Simulation summary

formula & system & theory & remark & result \\
\hline
bare Ru(0001) & C atom (in C8H20N2Si; bonded to 3 H and C; C-C 1.53 Å; one of 3 alike) of reacted SiH2(NHtBu)2 (split into C8H21N2Si (on Ru) and H (on Ru)), coverage 0.63 per nm² & r²SCAN on r²SCAN+rVV10 geometries & other products may be lower & Bader charge of C (ground state) 0.06 e; range of the initial-state C 1s shifts over the like atoms (highest less lowest) 0.18 eV \\
dried non-crystalline SiO2 with strained, surface-exposed Si and free OH at an areal density of 1.4 nm⁻² & C atom (bonded to 2 H, C and N; one of 2 alike) of intact adsorbed trimethyl(pyrrolidino)silane, θ = 0.69 nm⁻² & r²SCAN on r²SCAN+rVV10 geometries & one small patch, and a learned potential made the glass; the surface is metastable, as it has a lower form & Bader charge of C (ground state) 0.27 e; Bader charge of C (with the core hole, counting its charge) -0.79 e; adsorbate's gain of Bader electrons with the core hole (which overstates the charge transfer) 0.09; range of the initial-state C 1s shifts over the like atoms (highest less lowest) 0.19 eV \\